- tetragonal BTO, O-site Cl, 1b site, 2 Ti neighbours, mean distance 2.05 Å, μ_i = μ_i(elemental phase): HSE06 (remark: the perfect host is probably unstable at 0 K; not checked against measurements) defect formation energy ΔH_D,q (q = +1, E_F = E_V) 0.11 eV
- 4H-silicon carbide [P63mc], Si-site Hg, 4H polytype, charge 0, spin 1, on the hexagonal site of Si, about Cs symmetry, nucleus: C with 3 Si at 1.84 to 1.85 Å and 1 Hg at 2.21 Å, with the most spin: r²SCAN on HSE06 geometries (remark: in a test radical the isotropic part was over 25% off the all-electron value) ¹³C Fermi contact term a 31.6 MHz, ¹³C anisotropic hyperfine parameter b (A∥ = a + 2b) 19.2 MHz
- dissociation SiH3CH3* → SiH2CH3* + H* on the mixed Ru/Si-terminated RuSi(110) surface (CsCl structure) precovered with 3.1 PF3 per nm², in-plane cell area 0.97 nm²: harmonic transition-state theory on rev-vdW-DF2 (remark: this method missed its lab check on clean surfaces' barriers; it may split as it lands) decadic logarithm of the forward rate coefficient in s⁻¹ at 200 °C 10.7, decadic logarithm of the forward rate coefficient in s⁻¹ at 300 °C 11.2, decadic logarithm of the forward rate coefficient in s⁻¹ at 400 °C 11.5
- wurtzite AlN [P63mc], Co on Al's site, charge 0, spin 2, about Cs symmetry, nucleus: Al with 4 N at 1.88 to 1.90 Å, 3.09 Å from the atom with the most spin: HSE06 (remark: the isotropic part lacks core polarization) isotropic component of the aluminum-27 hyperfine interaction 1.45 MHz, ²⁷Al anisotropic hyperfine constant b (A∥ = a + 2b) 0.75 MHz
- bare Ir(111), C atom (bonded to O and 3 C) of intact adsorbed tBuOH, coverage 0.98 per nm²: PBEsol ΔSCF on r²SCAN+rVV10 geometries (remark: its lab check passed, but had no case like this) binding energy of the C 1s photoemission line (zero at the Fermi level, calibrated using one measured line) 286.43 eV
- aqueous HfF3-OHf(OH)3 + HF reaction (Hf–O cleavage, HfO2 cluster model), plus 3 explicit H2O, etchant conc. 1 M, route beginning with attachment of the incoming group to the metal: r²SCAN-D4/SMD//B3LYP-D4 (remark: this method missed its lab check; includes the metal's uptake of water; the metal may hold too few waters; forms with a further bridge, which can be much lower, were left out) ΔG of the reactant complex vs. separated reactants (25 °C) -105.6 kJ mol⁻¹, activation free energy ΔG‡ from the isolated reactants to TS1 at 25 °C (H transfer with formation of the Hf-F bond) -77.8 kJ mol⁻¹, ΔG(INT) relative to isolated reactants (bond unbroken, new metal-bound group other than H₂O, T = 25 °C) -163.5 kJ mol⁻¹, Gibbs energy at 25 °C of the second transition state, where the hafnium–oxygen bond breaks, referenced to infinitely separated reactants -103.7 kJ mol⁻¹, Gibbs free energy of the product complex relative to the separated reactants at 25 °C -125.9 kJ mol⁻¹
- amorphous LaAlO3, one Ne atom: r²SCAN on r²SCAN+rVV10 geometries (remark: not checked against measurements; a learned potential made the glass; in some cells a structure isn't fully relaxed, or a lower site may be missing) solution energy E_sol at the lowest-energy site (gas-phase reference, negative = bound, median over 5 simulation cells) 0.40 eV
- formation of [Ir(SO4)(H2O)5]⁺ and H2O from [Ir(H2O)6]³⁺ and SO4²⁻ in aqueous solution, ligand, in any protonation state: sulfate: DLPNO-CCSD(T)/CBS//B3LYP-D4 plus ωB97M-V/SMD solvation with no outer waters (remark: the same calculation in ωB97M-V/SMD missed its lab check; the method's mean absolute error on like measurements is 9.5 log units) lg K for complex formation at 25 °C 21.5